First-principles data

| Compound | Case | Theory | Remark | Intrinsic coercive field from the path's steepest slope (forward) [MV/cm] | Intrinsic coercive field from the path's steepest slope (backward) [MV/cm] |
|---|---|---|---|---|---|
| polar orthorhombic (Pca21) ZrO2 with Ga on 6.25% of the cation sites and compensating vacancies on 1.56% of the O sites | (001) film at -1% biaxial strain, one quasi-random Zr30Ga2O63 cell, uniform polarization reversal with oxygen crossing the cation planes, through Pbcm | r²SCAN | the same calculation in r2SCAN+rVV10 missed its lab check; real films switch at far lower fields | 15.2 | 12.3 |
| Hf0.5Zr0.5O2 in the polar orthorhombic Pca2_1 phase | (011) film with ε_xx = ε_yy = 0% in the film plane, one Hf16Zr16O64 SQS supercell, all polar units switched together via the tetragonal phase | LDA | the same calculation in r2SCAN+rVV10 missed its lab check; real films switch at far lower fields | 14.5 | 14.4 |
| Al0.75Sc0.25N:P (wurtzite, 4.17% of anion sites substituted) | fully relaxed, one Al36Sc12P2N46 SQS, uniform switching through the layered hexagonal (P6_3/mmc) structure | GGA-PBEsol | the same calculation in r2SCAN+rVV10 missed its lab check; real films switch at far lower fields | 18.1 | 15.7 |
| Ba,W-codoped polar orthorhombic HfO2 (Pca2₁) with 3.12% Ba and 3.12% W on the cation sites | at zero stress, one Hf30BaWO64 SQS realization, spatially uniform switching, roles of polar and spacer layers exchanged | r2SCAN+rVV10 | this method missed its lab check; real films switch at far lower fields | 10.2 | 11.8 |
| HfO2:Sr (Pca2₁, 6.25% cation-site substitution, 3.12% of O sites vacant for charge balance) | ε = -2% (biaxial), (001) film, Hf30Sr2O62 SQS supercell, uniform P reversal, spacer and polar layers trading places | GGA-PBEsol | the same calculation in r2SCAN+rVV10 missed its lab check; real films switch at far lower fields | 9.6 | 3.2 |
| Al,Ta-codoped polar orthorhombic HfO2 (Pca2₁) with 6.25% Al and 6.25% Ta on the cation sites | ε = -2% (biaxial), (001) film, Hf28Al2Ta2O64 SQS supercell, uniform P reversal, spacer and polar layers trading places | r2SCAN+rVV10 | this method missed its lab check; real films switch at far lower fields | 18.3 | 17.0 |
| wurtzite AlN with Hf on 6.25% of the cation sites and compensating vacancies on 2.08% of the cation sites | (0001) film at +1% biaxial strain, one quasi-random Al44Hf3N48 cell, uniform polarization reversal through the layered hexagonal structure | r2SCAN+rVV10 | this method missed its lab check; real films switch at far lower fields | 25.7 | 25.8 |
| polar orthorhombic (Pca21) Hf0.5Zr0.5O2 with Ti on 12.5% of the cation sites | (001) film at +2% biaxial strain, one quasi-random Hf14Zr14Ti4O64 cell, uniform polarization reversal with the polar and spacer layers swapping roles | GGA-PBEsol | the same calculation in r2SCAN+rVV10 missed its lab check; real films switch at far lower fields | 34.7 | 24.2 |
| Al0.67Sc0.33N:P (wurtzite, 4.17% of anion sites substituted) | fully relaxed, one Al32Sc16P2N46 SQS, uniform switching through the layered hexagonal (P6_3/mmc) structure | r²SCAN | the same calculation in r2SCAN+rVV10 missed its lab check; real films switch at far lower fields | 27.4 | 29.1 |
| Cd-doped wurtzite ZnO with Cd on 25% of cation sites | biaxially strained (+2%) (0001) film, single Zn36Cd12O48 SQS, coherent polarization reversal through the layered hexagonal phase | r2SCAN+rVV10 | this method missed its lab check; real films switch at far lower fields | 17.6 | 17.6 |
| Y,Ta-codoped polar orthorhombic HfO2 (Pca2₁) with 6.25% Y and 6.25% Ta on the cation sites | ε = 0% (biaxial), (001) film, Hf28Y2Ta2O64 SQS supercell, uniform P reversal, spacer and polar layers trading places | GGA-PBEsol | the same calculation in r2SCAN+rVV10 missed its lab check; real films switch at far lower fields | 15.2 | 14.9 |
| polar orthorhombic (Pca21) HfO2 with Se on 1.56% of the anion sites | zero stress, Hf32O63Se supercell, homogeneous switching with the polar and spacer layers exchanging roles | LDA | the same calculation in r2SCAN+rVV10 missed its lab check; real films switch at far lower fields | 15.3 | 14.6 |
| Ca,Nb-codoped polar orthorhombic HfO2 (Pca2₁) with 6.25% Ca and 12.5% Nb on the cation sites | stress-free, single Hf26Nb4Ca2O64 special quasirandom structure, collective polarization reversal through the nonpolar tetragonal intermediate | LDA | the same calculation in r2SCAN+rVV10 missed its lab check; the tetragonal structure is distorted; real films switch at far lower fields | 15.3 | 16.4 |
| Gd-doped wurtzite GaN with Gd on 33.3% of cation sites | biaxially strained (0%) (0001) film, single Ga32Gd16N48 SQS, coherent polarization reversal through the layered hexagonal phase | r²SCAN | the same calculation in r2SCAN+rVV10 missed its lab check; real films switch at far lower fields | 29.6 | 30.1 |
| polar orthorhombic (Pca21) HfO2 with Si on 6.25% of the cation sites and Sn on 6.25% of the cation sites | stress-free, one quasi-random Hf28Si2Sn2O64 cell, uniform polarization reversal through the tetragonal structure | r2SCAN+rVV10 | this method missed its lab check; the polar phase is strongly distorted; the path passes a structure below both polar states; the tetragonal structure is distorted; real films switch at far lower fields | 14.8 | 12.3 |
| HfO2:Ba (Pca2₁, 6.25% cation-site substitution, 3.12% of O sites vacant for charge balance) | (001) film, +2% biaxial strain, Hf30Ba2O62 SQS cell, homogeneous polarization switching via Pbcm with O crossing the cation planes | r2SCAN+rVV10 | this method missed its lab check; real films switch at far lower fields | 17.2 | 17.2 |
| Hf0.5Zr0.5O2:Sr (Pca2₁, 3.12% cation-site substitution, 1.56% of O sites vacant for charge balance) | (001) film with ε_xx = ε_yy = -2% in the film plane, one Zr16Hf15SrO63 SQS supercell, all polar units switched together via the tetragonal phase | LDA | the same calculation in r2SCAN+rVV10 missed its lab check; real films switch at far lower fields | 9.6 | 5.5 |
| Al0.75Sc0.25N:As (wurtzite, 8.33% of anion sites substituted) | fully relaxed, one Al36Sc12N44As4 SQS, uniform switching through the layered hexagonal (P6_3/mmc) structure | r²SCAN | the same calculation in r2SCAN+rVV10 missed its lab check; real films switch at far lower fields | 26.1 | 24.1 |
| Ge,Ti-codoped polar orthorhombic ZrO2 (Pca2₁) with 6.25% Ge and 6.25% Ti on the cation sites | stress-free, single Zr28Ge2Ti2O64 special quasirandom structure, collective polarization reversal through the nonpolar tetragonal intermediate | GGA-PBEsol | the same calculation in r2SCAN+rVV10 missed its lab check; the polar phase is strongly distorted; real films switch at far lower fields | 9.4 | 5.7 |
| HfO2:Y (Pca2₁, 6.25% cation-site substitution, 1.56% of O sites vacant for charge balance) | (111) film with ε_xx = ε_yy = 0% in the film plane, one Hf30Y2O63 SQS supercell, all polar units switched together via the tetragonal phase | r2SCAN+rVV10 | this method missed its lab check; real films switch at far lower fields | 14.7 | 13.5 |
| Zn/Sn co-substituted wurtzite AlN with cation-site fractions of 25% Zn and 25% Sn | fully relaxed, one Al24Zn12Sn12N48 SQS, uniform switching through the layered hexagonal (P6_3/mmc) structure | LDA | the same calculation in r2SCAN+rVV10 missed its lab check; real films switch at far lower fields | 27.7 | 28.1 |
| wurtzite AlN with Li on 4.17% of the cation sites and P on 4.17% of the cation sites | stress-free, one quasi-random Al44Li2P2N48 cell, uniform polarization reversal through the layered hexagonal structure | r²SCAN | the same calculation in r2SCAN+rVV10 missed its lab check; real films switch at far lower fields | 31.6 | 31.4 |
| ZrO2:Lu (Pca2₁, 6.25% cation-site substitution, 1.56% of O sites vacant for charge balance) | (001) film, 0% biaxial strain, Zr30Lu2O63 SQS cell, homogeneous polarization switching via Pbcm with O crossing the cation planes | GGA-PBEsol | the same calculation in r2SCAN+rVV10 missed its lab check; real films switch at far lower fields | 15.9 | 15.3 |
| polar orthorhombic (Pca21) ZrO2 with Sc on 6.25% of the cation sites and V on 6.25% of the cation sites | stress-free, one quasi-random Zr28Sc2V2O64 cell, uniform polarization reversal through the tetragonal structure | GGA-PBEsol | the same calculation in r2SCAN+rVV10 missed its lab check; real films switch at far lower fields | 7.8 | 7.6 |